Calculated properties

OH-terminated amorphous SiO₂ (4.1 OH/nm²), reaction O-H* + SiH2(NEt2)2 → O-SiH2(NEt2)* + HNEt2 (first ligand exchange), 1.45 nm² cell
functional: rev-vdW-DF2//r2SCAN+rVV10
remark: r2SCAN+rVV10 missed its lab check on barriers; a higher saddle may lie on the way; one patch of a glass that a learned potential made
activation energy from the adsorbed state: 0.19 eV
ETS relative to separated reactants: -0.93 eV
overall reaction barrier, maximum energy rise from any state to a subsequent state, including product desorption: 0.19 eV